When the Au_Li defect (next to 5 As and 4 Fe) in Li4Fe4PAs3 [Amm2, no. 38] (dopant: Au, 12.5%) is calculated with DFT (LDA), the density of electronic states g(E) within roughly 0.4 eV on either side of the Fermi level is 0.575 states/eV per atom.

We ran DFT (LDA) on I substituting for S (next to 3 Mo) in TiMoS4 [P-6m2] (1 in 16) (remark: doubtful) and found that its density of electronic states g(E) within roughly 0.4 eV on either side of the Fermi level is 0.247 states/eV per atom.

We ran DFT (r2SCAN) on the Mo_Hf defect in ordered Hf0.5Zr0.5N [P-3m1, no. 164] (1 of 8 replaced) and found that its density of electronic states g(E) within roughly 0.4 eV on either side of the Fermi level is 0.282 states/eV per atom.

We ran DFT (r2SCAN) on Ga3AlAs2Bi2 [Pm, no. 6] and found that its density of electronic states g(E) within roughly 0.4 eV on either side of the Fermi level is 0.087 states/eV per atom.

We ran DFT-PBEsol on the Nb_i⁰ defect in beta-Nb2N (27 atoms/cell) and found that its density of electronic states g(E) within roughly 0.4 eV on either side of the Fermi level is 0.500 states/eV per atom.

We ran DFT-PBEsol on Ti4CN3 [R-3m, no. 166] and found that its density of electronic states g(E) within roughly 0.4 eV on either side of the Fermi level is 0.361 states/eV per atom.

When the H_i⁰ defect in MnFe3 [P4/mmm, no. 123] (biaxially strained by +1% in the (001) plane, cell of 32 atoms) is calculated with DFT-PBEsol (remark: doubtful), the density of electronic states g(E) within roughly 0.4 eV on either side of the Fermi level is 1.520 states/eV per atom.

We ran DFT-PBEsol on a neutral Ru-on-Ti antisite (site 2 of 2) in Ti2TaNbRu4 [P4/mmm] (32-atom cell) and found that its density of electronic states g(E) within roughly 0.4 eV on either side of the Fermi level is 0.725 states/eV per atom.

We ran DFT (r2SCAN) on the Si_P defect (4-fold site) in AlB2P2As [Cm, no. 8] (ε_biaxial = +3%, strain plane (10-10) in the ordered-cell basis, doping level 1/8) and found that its density of electronic states g(E) within roughly 0.4 eV on either side of the Fermi level is 0.160 states/eV per atom.

When the In_Si defect in B20 NiSi (dopant: In, 12.5%) is calculated with DFT-PBE, the density of electronic states g(E) within roughly 0.4 eV on either side of the Fermi level is 0.374 states/eV per atom.

We ran DFT-PBE on the N_i⁰ defect in Au (27 atoms/cell) (remark: doubtful) and found that its density of electronic states g(E) within roughly 0.4 eV on either side of the Fermi level is 0.408 states/eV per atom.

When BaGe3 [P63/mmc, no. 194] is calculated with LDA (VWN), the density of electronic states g(E) within roughly 0.4 eV on either side of the Fermi level is 0.317 states/eV per atom.

We ran rev-vdW-DF2 on alpha-LiBi and found that its density of electronic states g(E) within roughly 0.4 eV on either side of the Fermi level is 0.331 states/eV per atom.

When Ta2NbN3 [P-6, no. 174] is calculated with rev-vdW-DF2 (remark: doubtful), the density of electronic states g(E) within roughly 0.4 eV on either side of the Fermi level is 0.154 states/eV per atom.

We ran DFT-PBE on a neutral P vacancy in Rh2P [Fm-3m] (24-atom cell) and found that its density of electronic states g(E) within roughly 0.4 eV on either side of the Fermi level is 0.605 states/eV per atom.

We ran DFT-PBEsol on the Li_Ca defect in Ca2NiH4 [Cmmm, no. 65] (1 of 8 replaced) and found that its density of electronic states g(E) within roughly 0.4 eV on either side of the Fermi level is 0.279 states/eV per atom.

We ran DFT-PBE on ordered Ta0.5Nb0.5N [P-3m1, no. 164] (with +1.2% equibiaxial strain applied parallel to (0001)) and found that its density of electronic states g(E) within roughly 0.4 eV on either side of the Fermi level is 0.206 states/eV per atom.

We ran DFT-PBEsol on a neutral Pt vacancy in L11 PtAg [R-3m] (32-atom cell) and found that its density of electronic states g(E) within roughly 0.4 eV on either side of the Fermi level is 0.492 states/eV per atom.

We ran DFT (r2SCAN) on the Sb_Si defect in ordered TiSi0.5Ge0.5 [Pmma, no. 51] (dopant: Sb, 25%) and found that its density of electronic states g(E) within roughly 0.4 eV on either side of the Fermi level is 0.573 states/eV per atom.

When the Sb_V defect in VNb2CN2 [P-6m2, no. 187] (1 of 4 replaced) is calculated with SCAN, the density of electronic states g(E) within roughly 0.4 eV on either side of the Fermi level is 0.424 states/eV per atom.

We ran DFT-PBEsol on the Co_i⁰ defect in CoNiSi4 [R-3m, no. 166] (24 atoms/cell) and found that its density of electronic states g(E) within roughly 0.4 eV on either side of the Fermi level is 0.216 states/eV per atom.

When the V_Sn⁰ defect in ordered Sn0.25Ge0.75 [Fmm2, no. 42] (32 atoms/cell) is calculated with DFT (r2SCAN), the density of electronic states g(E) within roughly 0.4 eV on either side of the Fermi level is 0.211 states/eV per atom.

When hexagonal NbSi2 is calculated with WC, the density of electronic states g(E) within roughly 0.4 eV on either side of the Fermi level is 0.323 states/eV per atom.

We ran PBE+D3(BJ) on NbS2 [P63/mmc, no. 194] (remark: doubtful) and found that its density of electronic states g(E) within roughly 0.4 eV on either side of the Fermi level is 0.679 states/eV per atom.

When ordered ZnSe0.75S0.25 [Pm-3m, no. 221] is calculated with DFT (r2SCAN), the density of electronic states g(E) within roughly 0.4 eV on either side of the Fermi level is 0.279 states/eV per atom and the maximum zone-centre vibrational frequency of the computational cell is 187.2 1/cm.

When the Na_Hf defect in ordered Hf0.2Ti0.8N [R-3m, no. 166] (1 of 4 replaced) is calculated with DFT-PBEsol, the density of electronic states g(E) within roughly 0.4 eV on either side of the Fermi level is 0.366 states/eV per atom.

We ran DFT-PBEsol on a neutral N interstitial in Nb2CN [P-3m1] (36-atom cell) and found that its density of electronic states g(E) within roughly 0.4 eV on either side of the Fermi level is 0.382 states/eV per atom.

We ran RPBE on Au4Pb2P3Sb [Cm, no. 8] and found that its density of electronic states g(E) within roughly 0.4 eV on either side of the Fermi level is 0.340 states/eV per atom.

We ran DFT-PBEsol on the V_In⁰ defect in Ca4In2N [I41/amd, no. 141] (28 atoms/cell) and found that its density of electronic states g(E) within roughly 0.4 eV on either side of the Fermi level is 0.388 states/eV per atom.

We ran DFT-PBE on the O_N defect in Hf3AlN [Cmcm, no. 63] (1 of 6 replaced) and found that its density of electronic states g(E) within roughly 0.4 eV on either side of the Fermi level is 0.475 states/eV per atom.

When the Li_Pd⁰ defect in Heusler LiPd2Ge [Fm-3m, no. 225] (32 atoms/cell) is calculated with DFT (LDA) (remark: doubtful: the average over energy may be far from the value at the Fermi level itself, and can even change the other way), the density of electronic states g(E) within roughly 0.4 eV on either side of the Fermi level is 0.406 states/eV per atom.

When Hf2ZrTi2N5 [C2/m, no. 12] is calculated with r²SCAN+D3(BJ)-ATM+SOC, the density of electronic states g(E) within roughly 0.4 eV on either side of the Fermi level is 0.383 states/eV per atom.